First-principles data

Interstitial Ir in alpha-Al2O3 in R-3c (charge -2, spin 1/2, about C1 symmetry, nucleus: Al with 5 O at 1.80 to 2.20 Å, 2.29 Å from the atom with the most spin) was studied in HSE06 (remark: a lower, rearranged state exists; the isotropic part lacks core polarization), where its principal ²⁷Al hyperfine value (smallest in size) equals 25.3 MHz, its principal ²⁷Al hyperfine value (middle in size) equals 26.2 MHz and its principal ²⁷Al hyperfine value (largest in size) equals 36.3 MHz. Within LDA, Hf0.5Zr0.5O2 with the monoclinic P21/c structure, Ga acceptors on 12.5% of the cation sublattice, O-site vacancies (3.12%) providing charge compensation (Hf14Zr14Ga4O62 SQS supercell, one configuration, matched to the polar phase's (111) plane at 0% biaxial strain, own lowest-energy orientation) (remark: not checked against measurements; the monoclinic phase is strongly distorted) is found to have an energy relative to the polar Pca21 film of 32.8 meV per formula unit. a near-interface V_O–H defect in an a-HfO2/ML MoS2 stack (z = 1.1 Å into amorphous HfO2, with z = 0 at interface 1) was studied in HISS (remark: one site in one model; a metastable level in HSE06; the passivant doesn't stay bonded at the defect; includes a wider rearrangement of the stack; a broken-symmetry spin state; its depth differs with its charge; the same calculation in HSE06 missed its lab check), where its transition level above valence band of monolayer MoS2 (0/-1) equals 1.87 eV. An isolated [110] nanowire with a diameter of 0.86 nm, made of Nb3Al in Pm-3n, cubic (24-atom Al6Nb18 repeat unit) was studied in PBEsol + non-self-consistent spin-orbit coupling on rescaled r2SCAN geometries (remark: functionals differ widely on its moments; run without spin, though it may be magnetic), where its density of states at the Fermi level equals 1.06 states/(eV atom). Within DD-PBE0 on HSE06 geometries, the La_Hf–Ti_Hf pair in zircon-type HfSiO4 (charge +1, spin 1, about C1 symmetry, nucleus: O with 1 Si at 1.64 Å and 1 Hf at 2.07 Å, with the most spin) is found to have an isotropic ¹⁷O hyperfine coupling a of -30.2 MHz, an axial ¹⁷O hyperfine coupling b (A∥ = a + 2b) of -50.2 MHz, a quadrupole coupling eQVzz/h of ¹⁷O of -9.97 MHz and a net spin on the atom (in its Voronoi cell) of 0.612 electrons. an isolated Bi atom adsorbed at the B-type ledge of Ru(0001) (triangular microfacet geometry) was studied in transition-state theory on r2SCAN+rVV10 with PBEsol's prefactor (remark: this method missed its lab check on barriers; the slab's magnetism may be an artefact), where its rate per path of hopping along the step's foot (25 °C) equals 20000 s⁻¹, its rate per path of hopping along the step's foot (100 °C) equals 730000 s⁻¹, its rate per path of hopping along the step's foot (250 °C) equals 4.4e+07 s⁻¹ and its rate per path of hopping along the step's foot (400 °C) equals 4.2e+08 s⁻¹. Si-O bond rupture in the Si(CH2OH)(OH)2-OSiH3 model cluster by water in aqueous solution, representing a low-k film or a silane monolayer (model with 3 extra explicit waters, reacting associatively in pure water) was studied in r2SCAN-D4/SMD//B3LYP-D4 (remark: this method missed its lab check), where its Gibbs energy of the reactant complex relative to the separated reactants (25 °C) equals 1.3 kJ/mol, its Gibbs energy of the intermediate relative to the separated reactants (adduct, 25 °C) equals 64.7 kJ/mol and its Gibbs energy of the product complex relative to the separated reactants (25 °C) equals 15.1 kJ/mol. one V atom on an unsupported 1H-MoS2 monolayer in which a single Mo is replaced with Re (at the site where it adsorbs) was studied in r2SCAN+rVV10, where its Bader charge of V equals 1.09 e, its Hirshfeld moment of V equals 2.92 μB, its net spin moment equals 4 μB, its shortest V-S distance equals 2.26 Å and its shortest V-Re distance equals 2.77 Å. Within r2SCAN, substitutional Mn on Sc sites at the Al3Sc(111)/TiN(111) interface (Ti-terminated TiN) (most energetically favourable site, 1 impurity atom per 0.87 nm², cell matching 1:4, misorientation 0°, strain on TiN -3.4%/-3.4%) (remark: an idealized interface, with no sites tried inside the TiN) is found to have a shortest Mn-Al distance from the solute of 2.76 Å, a shortest Mn-Ti distance from the solute of 2.95 Å, a Hirshfeld magnetic moment of the Mn solute of 3.56 μB and a Voronoi volume of the Mn solute of 16.3 Å³. Within r2SCAN, the point defect Pt_Ga in zinc-blende GaP (μ_tot(q = -2) = 1 μB, μ_tot(q = -3) = 0 μB) (remark: such barriers missed their lab check, and real ones can be far lower) is found to have a classical capture barrier from the configuration-coordinate curves (electron capture at charge -2) of 0.01 eV and a Marcus capture barrier (electron capture at charge -2) of 0.01 eV. Within r2SCAN+rVV10//rev-vdW-DF2, the reaction Mo(CO)* → Mo* + CO* on Mo/Si-terminated tetragonal MoSi2(110) (remark: the same calculation in rev-vdW-DF2 missed its lab check) is found to have an activation barrier from the adsorbed reactant of 0.05 eV. The reaction HF(g) → HF(surface, split or whole) on surface formed by adsorbing HF on bare rutile SnO2(110) at an areal density of 1.6 nm⁻² (in-plane supercell area: 1.29 nm2) was studied in r2SCAN+rVV10 (remark: not checked against measurements; sensitive to the slab's thickness), where its mean reaction energy (from zero up to this coverage) equals -2.32 eV and its mean reaction energy (from 0.8 per nm² up to this coverage) equals -2.35 eV. Within LAK on r2SCAN geometries, an O atom (neighbours Ga at 1.85 Å (which has 4 O), Ga at 1.86 Å (5 O), Zn at 2.00 Å (4 O); 1.65 Å from the defect) at an O vacancy (charge +2; the missing O was bonded to 2 Ga and 1 Zn; nearest metals Zn at 1.8 Å, Ga at 2.0 Å, Ga at 2.4 Å, Ga at 3.0 Å and Zn at 3.2 Å) in gallium zinc oxide (amorphous, 1 Ga per 1 Zn) (remark: such values missed their lab check; a learned potential made the glass) is found to have a quadrupole coupling C_Q of ¹⁷O of 5.65 MHz and a field-gradient asymmetry η of 0.58. An N atom (bonded to 3 H, and to Co of the surface) of intact adsorbed NH3 on clean Co(0001) (1.19 nm⁻² coverage) was studied in RPBE ΔSCF on r2SCAN+rVV10 geometries (remark: not checked against measurements), where its core-level N 1s binding-energy shift (relative to N bonded to 3 H in gaseous NH3, after adding the adsorbate-free surface's work function) equals -0.76 eV. Within transition-state theory on PBEsol with r2SCAN+rVV10's prefactor, an isolated Mn adatom on Cu(100) under 1.5% biaxial tensile strain (remark: not checked against measurements; the prefactor is assumed, and may be tenfold off) is found to have a rate per path of exchange with a surface atom (25 °C) of 1.5 s⁻¹, a rate per path of exchange with a surface atom (100 °C) of 450 s⁻¹, a rate per path of exchange with a surface atom (250 °C) of 300000 s⁻¹ and a rate per path of exchange with a surface atom (400 °C) of 1.1e+07 s⁻¹. Sc on Hf's site next to Y on Hf's site in HfZrO4 in Pc (an ordered alloy, in its lowest form at each charge) was studied in r2SCAN (remark: the pair may not be bound; its two charges lie on unlike sites or axes; not checked against measurements), where its transition level above valence band (0/-2) equals 0.16 eV, its pressure coefficient of the transition level's height above the valence band (0/-2) equals -12 meV/GPa and its pressure coefficient of the transition level's depth below the conduction band (0/-2) equals 25 meV/GPa. the aqueous cleavage of the Hf-O bond of Hf(OH)3-OHf(OH)3 (a cluster model of HfO2) by oxalic acid (3 further explicit waters, etchant at 1 mol/L, a path on which the metal first binds the new group) was studied in PBE0-D3(BJ)/SMD//B3LYP-D4 (remark: this method missed its lab check; in ωB97M-V/SMD it lies below a neighboring minimum, so is no barrier from that side; includes the metal's uptake of water; the metal may hold too few waters; forms with a further bridge, which can be much lower, were left out), where its Gibbs energy of the first transition state relative to the separated reactants (Hf-O forms, 25 °C) equals -87.4 kJ/mol. silicon and cerium co-doped tetragonal-phase Hf0.5Zr0.5O2 (P42/nmc), at 3.12% and 3.12% of cation sites, respectively (σ = 0, single SQS configuration, Hf15Zr15SiCeO64) was studied in r2SCAN+rVV10 (remark: this method missed its lab check; the tetragonal cell is distorted, and is tetragonal only on average), where its energy relative to the polar Pca21 phase equals -3.5 meV per formula unit. Within HSE06 on r2SCAN+rVV10 geometries, polar orthorhombic (Pca21) Hf0.5Zr0.5O2 with N on 3.12% of the anion sites and compensating vacancies on 1.56% of the O sites ((111) film, -2% epitaxial strain, one Hf16Zr16O61N2 SQS supercell) (remark: not checked against measurements) is found to have a calculated band gap (counting any defect levels) of 4.69 eV. An O atom (bonded to 1 In and 2 Ga at 1.86 to 2.09 Å) in non-crystalline In–Ga–Zn oxide with [In]:[Ga]:[Zn] = 1:3:6 (pristine, quenched model 7) was studied in HSE06 on r2SCAN geometries (remark: such values missed their lab check; a learned potential made the glass), where its quadrupole coupling C_Q of ¹⁷O equals 5.94 MHz. Ge on Zn's site in ZnTe in F-43m (net spin 1 μB at charge +1 and 0 μB at charge 0) was studied in HSE06 + one-dimensional multiphonon theory (remark: other routes probably dominate; depends on where the coupling is taken; such values missed their lab check badly, and real capture can be far faster), where its direct multiphonon capture cross-section at 300 K (hole capture at charge 0) equals 3.9e-23 cm², its direct multiphonon capture cross-section at 450 K (hole capture at charge 0) equals 1.8e-21 cm², its direct multiphonon capture coefficient at 300 K (hole capture at charge 0) equals 5.4e-16 cm³/s and its activation energy of the capture cross-section near 300 K (hole capture at charge 0) equals 0.26 eV. Within HSE06 on r2SCAN geometries, a Ga atom (with a share of the trapped electrons; neighbours O at 1.83, 1.86 and 1.91 Å; nearest metal In at 2.64 Å; 3.37 Å from the defect) at interstitial H (charge -1; as a hydroxyl; nearest metals In at 2.6 Å, In at 2.8 Å, In at 2.8 Å, In at 2.8 Å and Ga at 2.8 Å) in indium gallium oxide (amorphous, 2 In per 1 Ga) (remark: such values missed their lab check; a learned potential made the glass; metals trap two of the electrons, and in HSE06 such forms are almost never as stable as charge +1; includes a lasting rearrangement of the glass; the sign means little, as η is near 1) is found to have a quadrupole coupling C_Q of ⁷¹Ga of 16.6 MHz and a field-gradient asymmetry η of 0.92. the decomposition of surface-bound CH3OH to surface-bound CH3O and H on Mo(110) with 10.7 coadsorbed O atoms per nm² (periodic surface cell of 1.12 square nanometres) was studied in harmonic transition-state theory on r2SCAN+rVV10//rev-vdW-DF2 (remark: the same calculation in rev-vdW-DF2 missed its lab check on clean surfaces' barriers; the layer has a lower arrangement that the search missed; any barrier to entering the layer is left out), where its log10 of the reaction probability per collision from the gas (300 °C, if the layer doesn't block it) equals 0.0. a 6-layer stack of WS2 in AbA BcB AbA BcB CaC AbA stacking (sites lettered from the bottom, anions in capitals) was studied in optB86b-vdW (remark: not checked against measurements), where its spacing between the facing atomic planes of layers 1 and 2 (from the bottom) equals 3.067 Å, its spacing between the facing atomic planes of layers 2 and 3 (from the bottom) equals 3.066 Å, its spacing between the facing atomic planes of layers 3 and 4 (from the bottom) equals 3.066 Å, its spacing between the facing atomic planes of layers 4 and 5 (from the bottom) equals 3.065 Å and its spacing between the facing atomic planes of layers 5 and 6 (from the bottom) equals 3.067 Å.